compound & space group & system & theory & remark & result \\
\hline
W & Im-3m & ordered alloy with Sc on 1 of 16 W sites, neutral W15Sc cell of symmetry Pm-3m, in tension along [100], other stresses relaxed & DFT (r2SCAN) & - & volumetric strain at a tensile strain of 15% 5.6 %; volumetric strain at a tensile strain of 17.5% 6.0 %; volumetric strain at a tensile strain of 20% 6.3 % \\
CuI & F-43m & in shear on (111) along [1-10], other stresses relaxed & DFT (r2SCAN) & - & relative volume change at 1.4% shear strain 0.0 %; relative volume change at 3.5% shear strain 0.0 %; relative volume change at 7% shear strain -0.1 %; relative volume change at 10.5% shear strain -0.2 %; relative volume change at 14% shear strain -0.4 %; relative volume change at 17.5% shear strain -0.6 % \\
elemental ruthenium & Fm-3m, #225 & fully relaxed (110)[1-10] shear deformation & DFT (r2SCAN) & past the first instability in r2SCAN & relative volume change at 29.8% shear strain 2.8 %; relative volume change at 31.5% shear strain 3.0 % \\
gallium(III) antimonide & F-43m, #216 & tensile axis ∥ [111], all other σij = 0 & DFT (r2SCAN) & past the first instability in r2SCAN & volumetric strain at a tensile strain of 15% 11.7 %; volumetric strain at a tensile strain of 16% 12.7 %; volumetric strain at a tensile strain of 17.5% 14.2 %; volumetric strain at a tensile strain of 20% 16.9 % \\
tantalum trialuminide & I4/mmm, #139 & D0₂₂, compression along [100] with every stress except the axial one relaxed & DFT (r2SCAN) & - & relative volume change at 0.8% compressive strain -0.4 %; relative volume change at 2% compressive strain -1.0 %; relative volume change at 4% compressive strain -1.9 %; relative volume change at 6% compressive strain -2.8 %; relative volume change at 8% compressive strain -3.3 %; relative volume change at 10% compressive strain -3.8 % \\
Co & P63/mmc & in shear on (10-10) along [-12-10], other stresses relaxed & DFT-PBEsol & - & relative volume change at 17.5% shear strain 1.4 % \\
WS2 & P63/mmc & 2H polytype, in tension along [10-10], other stresses relaxed & r²SCAN+rVV10 & - & volumetric strain at a tensile strain of 15% 9.0 %; volumetric strain at a tensile strain of 17.5% 10.6 %; volumetric strain at a tensile strain of 20% 12.1 %; volumetric strain at a tensile strain of 22.5% 13.6 %; volumetric strain at a tensile strain of 25% 15.1 %; volumetric strain at a tensile strain of 27.5% 16.7 % \\
SnAg3 & Pmmn, #59 & D0a, cell axes b < c < a, (001) plane sheared toward [010], stress-free in all other components & DFT (r2SCAN) & - & relative volume change at 1.4% shear strain 0.0 %; relative volume change at 3.5% shear strain 0.1 %; relative volume change at 7% shear strain 0.3 %; relative volume change at 8.8% shear strain 0.4 %; relative volume change at 10.5% shear strain 0.5 %; relative volume change at 12.2% shear strain 0.7 % \\